Calculated properties

Calculations on the reaction Mo(N(CH3)2)4(g) + 8 H2O(g) → Mo(s) + 8 CO(g) + 20 H2(g) + 2 N2(g) with ωB97M-V with measured sublimation enthalpies (remark: this method missed its lab check) yield a ΔH_298K for the reaction of 10.20 eV.

Calculations on the net ALD reaction MoBr4(g) + 2 Si2H6(g) → MoSi2(s) + 6 H2(g) + 2 SiBr2(g) with ωB97M(2) with measured sublimation enthalpies and rev-vdW-DF2's formation energy of the solid (remark: the same calculation in ωB97M-V missed its lab check) yield a ΔH_298K for the reaction of -2.14 eV.

Calculations on the reaction Rh(CH2CHCH2)3(g) + 9/2 N2H4(g) → Rh(s) + 9 HCN(g) + 12 H2(g) with ωB97M(2) with measured sublimation enthalpies (remark: the same calculation in ωB97M-V missed its lab check) yield a ΔH_298K for the reaction of 5.89 eV.

Calculations on the reaction Ru(dmpd)2(g) + 7 HCHO(g) → Ru(s) + 7 C2H2(g) + 7 CO(g) + 11 H2(g) (dmpd: 2,4-dimethylpentadienyl) with ωB97M(2) with measured sublimation enthalpies (remark: the same calculation in ωB97M-V missed its lab check) yield a ΔH_298K for the reaction of 16.01 eV.

Calculations on the reaction IrCl(CO)3(g) + 1/2 Zn(C2H5)2(g) → Ir(s) + 1/2 ZnCl2(g) + 1/2 C2H4(g) + 1/2 C2H6(g) + 3 CO(g) with CCSD(T) with measured sublimation enthalpies yield a ΔH_298K for the reaction of 0.54 eV.

Calculations on the reaction 3 Mo(N(CH3)2)4(g) + 1/2 Si2Cl6(g) → Mo3Si(s) + 12 CH3NCH2(g) + 9/2 H2(g) + 3 HCl(g) with CCSD(T) with measured sublimation enthalpies and rev-vdW-DF2's formation energy of the solid yield a ΔH_298K for the reaction of 6.67 eV.

With ωB97M(2) with measured sublimation enthalpies and rev-vdW-DF2's formation energy of the solid, we obtain for the reaction 2 Ni(tmeda)Cl2(g) + 4 SiHCl3(g) → Ni2Si(s) + 2 tmeda(g) + 3 SiCl4(g) + 4 HCl(g) (tmeda: tetramethylethylenediamine) (remark: the same calculation in ωB97M-V missed its lab check) a ΔH_298K for the reaction of 1.23 eV.

With ωB97M-V with measured sublimation enthalpies and rev-vdW-DF2's formation energy of the solid, we obtain for the reaction NiCp2(g) + SiH3CH3(g) → NiSi(s) + 11/5 CpH(g) + 7/5 H2(g) (remark: this method missed its lab check) a ΔH_298K for the reaction of -1.02 eV.

With ωB97M-V with measured sublimation enthalpies and rev-vdW-DF2's formation energy of the solid, we obtain for the reaction 3 Rh(CH2CHCH2)(CO)2(g) + 8 SiH2I2(g) → Rh3Si4(s) + 4 SiI4(g) + 3 CH3CHCH2(g) + 6 CO(g) + 13/2 H2(g) (remark: this method missed its lab check) a ΔH_298K for the reaction of -6.64 eV.

Calculations on the reaction of gaseous Ta(CH3)3Cl2 with 9/4 SiH3CH3(g) to give solid TaSi2, 1/4 SiCl2(g), 21/4 CH4(g) and 3/2 HCl(g) with ωB97M-V with measured sublimation enthalpies and rev-vdW-DF2's formation energy of the solid (remark: this method missed its lab check) yield a ΔH_298K for the reaction of -3.27 eV.

Calculations on the reaction Ru(acac)2(CO)2(g) + 1/3 Si3H8(g) → RuSi(s) + 2 CH3CHO(g) + 2 C2H4(g) + 4 CO(g) + 1/3 H2(g) (acac: acetylacetonate) with ωB97M(2) with measured sublimation enthalpies and rev-vdW-DF2's formation energy of the solid (remark: the same calculation in ωB97M-V missed its lab check) yield a ΔH_298K for the reaction of 3.29 eV.

With ωB97M(2) with measured sublimation enthalpies and rev-vdW-DF2's formation energy of the solid, we obtain for the reaction TiCpCl3(g) + 2 SiH3CH3(g) → TiSi2(s) + 7/5 CpH(g) + 14/5 H2(g) + 3 HCl(g) (remark: the same calculation in ωB97M-V missed its lab check) a ΔH_298K for the reaction of 4.24 eV.

Calculations on the reaction 3 Ir(acac)(CO)2(g) + 5 SiH3CH3(g) → Ir3Si5(s) + 3 CH3C(O)CHCCH2(g) + C2H4(g) + 9 CO(g) + 29/2 H2(g) (acac: acetylacetonate) with ωB97M(2) with measured sublimation enthalpies and rev-vdW-DF2's formation energy of the solid (remark: the same calculation in ωB97M-V missed its lab check) yield a ΔH_298K for the reaction of 11.08 eV.

With ωB97M(2) with measured sublimation enthalpies and rev-vdW-DF2's formation energy of the solid, we obtain for the reaction Co(acac)3(g) + Al(CH3CH(CH2)CH3)3(g) → CoAl(s) + 3 CH3C(CH2)CH3(g) + 3 CH3CCH(g) + 6 CO(g) + 6 H2(g) (acac: acetylacetonate) (remark: the same calculation in ωB97M-V missed its lab check) a ΔH_298K for the reaction of 12.62 eV.

With CCSD(T) with measured sublimation enthalpies and rev-vdW-DF2's formation energy of the solid, we obtain for the reaction Ni(CH2CHCH2)Cp(g) + 2 SiH4(g) → NiSi2(s) + CpH(g) + CH3CHCH2(g) + 3 H2(g) a ΔH_298K for the reaction of -2.11 eV.

With CCSD(T) with measured sublimation enthalpies and rev-vdW-DF2's formation energy of the solid, we obtain for the reaction RuH2(PF3)4(g) + Al(CH3)3(g) → RuAl(s) + 4 PF3(g) + 1/2 C2H6(g) + 2 CH4(g) a ΔH_298K for the reaction of -0.37 eV.